DFT results

| Crystal | Symmetry | System | Functional | Remark | Result |
|---|---|---|---|---|---|
| Si–Cl bond scission by OH⁻(aq) in the Si(SiH$_{3}$)$_{3}$–Cl cluster representing a halogen-etched Si surface | - | explicit solvation by 4 further H2O, 1 mol dm⁻³ etchant, by an associative mechanism | ωB97M-V/SMD//B3LYP-D4 | this method missed its lab check; no saddle was found, so a constrained structure stands in for it | Gibbs energy of the first transition state relative to the separated reactants (Si-O forms, 25 °C) 29.9 kJ/mol |
| corundum (Al$_{2}$O$_{3}$) | - | Y–vacancy defect pair (Y$_\text{Al}$–V$_\text{O}$), charge +2, atom: Y with 8 O at 2.08 to 3.03 Å, part of the defect | r2SCAN | - | Bader charge of Y (ground state) 2.19 e |
| C2H5SH* on an otherwise adsorbate-free Ru(10-10) facet | - | associative (non-dissociative) adsorption at 1.09 nm⁻² | rev-vdW-DF2 | the same calculation in r2SCAN+rVV10 missed its lab check; at best metastable, as a reacted form is lower in r2SCAN+rVV10 | adsorption energy (negative if bound) -1.96 eV |
| cubic TiN | Fm-3m, cubic | Bi at the Ti position | r2SCAN | - | Bader charge of Bi 1.68 e; magnetic moment of Bi 0 μB; relaxation volume 14.4 Å³; shortest Bi-N distance 2.27 Å |
| amorphous In-Ga-Zn oxide (In:Ga:Zn = 3:2:1) | - | In atom (bonded to 5 O; 3.95 Å from the defect) at an O vacancy holding one H (charge -1; as H on metal; the missing O was bonded to 2 In, 1 Ga and 1 Zn; nearest metals Ga at 2.1 Å, In at 2.1 Å, Zn at 2.5 Å, In at 2.5 Å and In at 3.6 Å) | LAK on r²SCAN geometries | such values missed their lab check, which had only other elements; a learned potential made the glass; metals trap two of the electrons, and in HSE06 such forms are almost never as stable as charge +1; includes a lasting rearrangement of the glass | quadrupole coupling C_Q of ¹¹⁵In 241 MHz |
| rhombohedral BaTiO$_{3}$ | R3m, rhombohedral | Sb at the Ti position, chemical potentials referenced to the elemental phases | rev-vdW-DF2 with HSE06 band edges | not checked against measurements | formation energy with Fermi level in mid gap 5.12 eV; most stable charge with Fermi level in mid gap 1 e |
| an extra He atom in amorphous W2N | - | in one cell, at the most stable site, with nearby atoms N 2.20, W 2.22, N 2.23, N 2.24, W 2.40, N 2.46, N 2.50, W 2.77 Å away | r2SCAN | a learned potential made the glass | vibrational frequency of He in the fixed host (lowest of three modes) 369 cm⁻¹; vibrational frequency of He in the fixed host (middle of three modes) 440 cm⁻¹; vibrational frequency of He in the fixed host (highest of three modes) 627 cm⁻¹ |
| excess fluorine atom in a-Ta$_{50}$Si$_{20}$N$_{30}$ | - | one cell, highest-energy saddle of the lowest-barrier percolating path, nearby atoms: Ta 2.02 Å, Ta 2.27 Å, N 2.36 Å, ZPE omitted | r2SCAN | not checked against measurements; for H in metallic glasses such barriers are mostly above the measured ones; a learned potential made the glass | activation energy of permeation (per atom, from F2 gas) -0.63 eV |
| (100) surface of HfF$_{4}$ | - | ligand transfer F* + SiI4 → I* + SiFI3, which hands I to a top Hf atom (originally bonded to 6 F), lateral cell area of 1.52 nm² | HSE06-D3(BJ)//r²SCAN+rVV10 | r2SCAN+rVV10 missed its lab check on barriers | activation barrier (from the adsorbed state) 0.96 eV; transition-state energy (relative to the separated reactants) 0.17 eV; reverse barrier (from the adsorbed products) 0.89 eV |
| wurtzite AlN with P on 8.33% of the anion sites | - | stress-free, Al48P4N44 cell, uniform polarization reversal through the layered hexagonal structure | r²SCAN+rVV10 | - | volume per cation site (at the transition state) 20.92 Å³; c/a ratio (at the transition state) 1.303; theoretical band gap (at the transition state) 3.24 eV |
| amorphous In-Zn oxide (In:Zn = 1:1) | - | O atom (bonded to 2 In and 2 Zn; 3.98 Å from the defect) at interstitial H (charge -1; as H on metal; nearest metals In at 1.8 Å, Zn at 2.6 Å, In at 3.1 Å, Zn at 3.1 Å and Zn at 3.1 Å) | LAK on r²SCAN geometries | such values missed their lab check; a learned potential made the glass; usually not the lowest form at this charge | quadrupole coupling C_Q of ¹⁷O -3.09 MHz |
| β-Si3N4(0001) with 6.0 NH2 and 6.0 NH per nm² | - | etch step (*N)2(*NH)Si(CH3) + HF(g) → (*N)2(*NH)SiF + CH4(g) (HF replacing CH3), 1.50 nm² cell | HSE06-D3(BJ)//r²SCAN+rVV10 with a ωB97M-V cluster correction | r2SCAN+rVV10 missed its lab check on barriers; a higher saddle may lie on the way | activation barrier (from the adsorbed state) 2.31 eV; transition-state energy (relative to the separated reactants) 1.58 eV; reverse barrier (from the adsorbed products) 3.48 eV |
| bixbyite In2O3 | Ia-3 | Br on O's site, charge +2, spin 1/2, about C1 symmetry, nucleus: In with 6 O at 2.08 to 2.30 Å, 2.3 Å from the atom with the most spin | PBEsol on HSE06 geometries | - | quadrupole coupling eQVzz/h of ¹¹⁵In 147 MHz; net spin on the atom (in its Voronoi cell) 0.004 electrons |
| Ta(CH$_{3}$)$_{3}$Cl$_{2}$ + N$_{2}$H$_{4}$ → Ta(NH$_{2}$NH)(CH$_{3}$)$_{2}$Cl$_{2}$ + CH$_{4}$ TS (protolysis, gas phase) | - | on the singlet potential energy surface | ωB97X-D3(BJ) | - | Ta-C distance (breaking bond) 2.41 Å; Ta-C Mayer bond order (breaking bond) 0.63; H-N distance (breaking bond) 1.25 Å; H-N Mayer bond order (breaking bond) 0.41; Ta-N distance (forming bond) 2.18 Å; Ta-N Mayer bond order (forming bond) 1.04 |
| ZnO | - | S at the O position, spin-polarized, total moment 0 μB at charge state +2 and 1 μB at charge state +1 | DD-r²SCAN | one charge is never the lowest (negative U) | transition level above valence band (+2/+1) 0.52 eV; transition level below conduction band (+2/+1) 2.83 eV |
| GaN | - | B–Mn defect pair (B$_\text{Ga}$–Mn$_\text{Ga}$), charge -1, spin 5/2, about C1 symmetry, nucleus: Ga with 4 N at 1.91 to 1.96 Å, 3.2 Å from the atom with the most spin | PBEsol on HSE06 geometries | the isotropic part lacks core polarization | isotropic ⁶⁹Ga hyperfine coupling a 10.2 MHz; axial ⁶⁹Ga hyperfine coupling b (A∥ = a + 2b) 0.62 MHz |
| added Li atom in a-W$_{50}$Si$_{20}$N$_{30}$ | - | initially placed in the largest voids and relaxed, averaged over sites | RPBE on r²SCAN geometries | the same calculation in r2SCAN missed its lab check; a learned potential made the glass; single hops understate the barrier to diffusion | barrier of the easiest single hop 1.55 eV; solution energy at the easiest hop's saddle (against bulk Li) 1.13 eV |
| amorphous Ga-Zn oxide (Ga:Zn = 1:5) | - | O atom (bonded to 1 Ga and 2 Zn at 1.85 to 1.93 Å), defect-free, quenched sample 4 | r²SCAN with semicore states | such values missed their lab check; a learned potential made the glass | quadrupole coupling C_Q of ¹⁷O 4.31 MHz |
| amorphous SiO$_{2}$ with an areal OH density of 4.1 groups/nm² | - | reaction O-H* + O-VCl3* → (O)2VCl2* + HCl (later ligand exchange; following O-H* + VCl4 → O-VCl3* + HCl; the grafted V is bonded to one O and one OH of the surface), 1.45 nm² slab cell | transition-state theory on r²SCAN+rVV10 | this method missed its lab check on barriers; one patch of a glass that a learned potential made | log10 of the rate constant of crossing the barrier in s⁻¹ (100 °C) 2.6; log10 of the rate constant of crossing the barrier in s⁻¹ (200 °C) 4.7; log10 of the rate constant of crossing the barrier in s⁻¹ (300 °C) 6.1; log10 of the rate constant of crossing the barrier in s⁻¹ (400 °C) 7.1 |
| In vacancy with 3 added H atoms near the amorphous HfO$_{2}$/amorphous In$_{2}$O$_{3}$ interface | - | z = 3.0 Å into amorphous In$_{2}$O$_{3}$, with z = 0 at interface 1 | r2SCAN | one site in one model; the glass itself may hold the carrier; includes a wider rearrangement of the stack; an unsure charge correction; the same calculation in HSE06 missed its lab check | transition level above valence band of amorphous In2O3 (+6/+2) 0.45 eV |
| In-Ga-O in the amorphous phase (In:Ga at. ratio 1:5) | - | Ga atom (neighbours O at 1.84, 1.89, 1.91 and 2.02 Å; nearest metal Ga at 3.15 Å; 5.85 Å from the defect) at an O vacancy holding one H (charge 0; as H on metal; the missing O was bonded to 1 In and 2 Ga; nearest metals Ga at 1.9 Å, In at 2.2 Å, Ga at 2.3 Å, Ga at 3.1 Å and Ga at 3.5 Å) | r2SCAN | a learned potential made the glass; this form is never the stable one in HSE06 | net s spin on the atom (in its PAW sphere) 0.006 electrons; net p spin on the atom (in its PAW sphere) 0.005 electrons; net d spin on the atom (in its PAW sphere) 0.001 electrons |
| the aqueous oxidation of the Si-H bond of Si(SiH3)3-H (a cluster model of silicon) by HO2⁻ | - | 4 further explicit waters, etchant at 1 mol/L, multistep oxidation | ωB97M-V/SMD//B3LYP-D4 | this method missed its lab check; probably too high, as this functional overestimates saddles with a long O-O bond | Gibbs energy barrier at 25 °C (largest rise from the reactants or any minimum reached first) 96.7 kJ/mol; log10 of the Eyring rate per bond in s⁻¹ (25 °C, 1 mol/L of etchant) -4.2; log10 of the second-order Eyring rate constant per bond in L mol⁻¹ s⁻¹ (25 °C, dilute limit) -4.2 |
| orthorhombic TiSi$_{2}$ | Cmcm, orthorhombic | one B atom captured by the Ti monovacancy, B surrounded by 3 Si and 3 Ti, Si shifted off lattice sites, counting vacancy formation, α-rhombohedral B as source, removed Ti relative to pure Ti | RPBE on rescaled r²SCAN geometries | not checked against measurements | solution energy (without zero-point energy) 3.96 eV |
| aqueous-phase H$_{2}$O$_{2}$ oxidation of the SiH(SiH$_{3}$)$_{2}$-SiH$_{3}$ cluster model of Si at its Si-Si bond | - | with 2 extra water molecules treated explicitly, 1 mol L⁻¹ etchant, oxidation via a multistep mechanism | LC-ωPBE-D3(BJ)/SMD//B3LYP-D4 | this method missed its lab check | Gibbs energy of the reactant complex relative to the separated reactants (25 °C) 27.5 kJ/mol; Gibbs energy of the first transition state relative to the separated reactants (Si-O forms, 25 °C) 129.0 kJ/mol; Gibbs energy of the intermediate relative to the separated reactants (with the bond whole, 25 °C) 120.0 kJ/mol; Gibbs energy of the second transition state relative to the separated reactants (Si-O forms, Si-Si breaks, O-O breaks and H transfer, 25 °C) 147.9 kJ/mol; Gibbs energy of the product complex relative to the separated reactants (25 °C) -446.4 kJ/mol |
| interstitial H near the interface of amorphous HfO2 on amorphous Al2O3 | - | 1.0 Å into the amorphous Al2O3 from interface 1, bonded to 1 O at charge +1, bonded to 1 Al + 1 Hf at charge -1 | TASK | one site in one model; shallow levels aren't counted | stable charge with the Fermi level at the VBM of amorphous HfO2 1 e; stable charge with the Fermi level at the CBM of amorphous HfO2 -1 e |
| bare Ge(100), with buckled dimers (p(2×2)) | - | band of the Hf-N stretch of N bonded to two C and Hf (mixed with the rock of CH3 bonded to N; symmetric N-C stretch of CH3 bonded to N; one mode per cell) at the reacting site after the step Hf(NMe2)4 → Hf(NMe2)3* + NMe2*, 1.3 nm² cell | PBEsol | another conformer than in r2SCAN+rVV10; the product may have lower forms | harmonic wavenumber 529 cm-1 |
| amorphous In-Ga-Zn-O (In:Ga:Zn = 1:4:1) | - | O atom (bonded to 3 In; 2.68 Å from the defect) at interstitial H (charge -1; as H on metal; nearest metals In at 1.7 Å, Ga at 2.6 Å, In at 2.7 Å, Ga at 2.8 Å and Zn at 2.8 Å) | r2SCAN | not checked against measurements; a learned potential made the glass; usually not the lowest form at this charge; without the cell's charged background, about 0.2 eV higher per unit of positive charge; with the core hole its sign may differ | initial-state O 1s binding-energy shift (relative to its element's mean in the defect-free film) -1.16 eV; initial-state O 1s binding-energy shift (relative to the same atom without the defect) -0.46 eV |
| AlN | - | Cr at the Al position, charge 0, spin 3/2, about Cs symmetry, nucleus: Cr with 4 N at 1.95 to 1.98 Å, part of the defect and with the most spin | r²SCAN on HSE06 geometries | not checked against measurements | quadrupole coupling eQVzz/h of ⁵³Cr -25.1 MHz |
| amorphous In-Ga-Zn-O (In:Ga:Zn = 10:1:1) | - | O atom (bonded to 4 In at 2.13 to 2.28 Å) (the lower in coupling of 2 such), pristine, quenched model 6 | LAK on r²SCAN geometries | such values missed their lab check; a learned potential made the glass | quadrupole coupling C_Q of ¹⁷O -1.72 MHz |
| monoclinic ZrO$_{2}$ | P2$_{1}$/c, monoclinic | Sr at the Zr position, M$_{tot}$ = 0 μ_B at q = 0, M$_{tot}$ = 1 μ_B at q = -1, metastable state at q = -1 | r2SCAN | one charge is never the lowest (negative U); this method missed its lab check | transition level above valence band (0/-1) 0.74 eV; transition level below conduction band (0/-1) 3.41 eV |
| Re_Ti substitutional defect in amorphous TiB$_{2}$ | - | average over sites | PBEsol on r²SCAN geometries | not checked against measurements; a learned potential made the glass | substitution energy (against bulk Re and bulk Ti) 1.25 eV |
| Al(CH3)Cp adsorbed on Al/Cu-terminated θ-CuAl2(101) | - | - | r²SCAN+rVV10//rev-vdW-DF2 | the same calculation in rev-vdW-DF2 missed its lab check | formation energy (against Al(s), CH4(g) and H2(g)) 6.02 eV |